Calculated properties

DFT-r2SCAN predicts that Pd₇RhSe₄S₄ [#81] has a modulus of rigidity of 29 GPa and a Young's modulus E of 79 GPa. r2SCAN+rVV10 gives RbNaLiMn3P3 [P4mm] a modulus of rigidity of 28 GPa and a Young's modulus E of 68 GPa. r2SCAN+rVV10 predicts that Zn₅CN₂ [#166] has a magnetic moment per atom of 0.00 Bohr magnetons per atom. HSEsol predicts that Cs₄AuInSn₃ [#1] has a formation enthalpy of -0.29 eV/atom.